DFT results

Sr3As2 (P-3m1) / r2SCAN+rVV10 / VB1–VB2 splitting 0.92 eV
Ti2FeNiIr2Al2 (P-4m2, #115) / DFT-r2SCAN / 5d-projected electron count per Ir site in the occupied bands 8.1 / centroid of the occupied Ir 5d PDOS (E_F = 0) -3.78 eV / 3p-projected electron count per Al site in the occupied bands 2.5 / centroid of the occupied Al 3p PDOS (E_F = 0) -4.03 eV